Calculated properties

Ca7Ni12VO32 (P1)
functional: r²SCAN+U
calculated band-gap energy: 0.89 eV

K2SnSe3 (P-1)
functional: HSE06+D3
net magnetic moment μ: 0.00 μ_B/atom

tetragonal Pt5AgAs (P4/mmm)
functional: r2SCAN meta-GGA
net magnetic moment μ: 0.00 μ_B/atom

Ga3AsSe3 (Cm)
functional: r²SCAN+rVV10
mass density: 5.13 g/cc
formation energy with respect to competing phases: 10 meV/atom
energy of cohesion: 3.51 eV atom⁻¹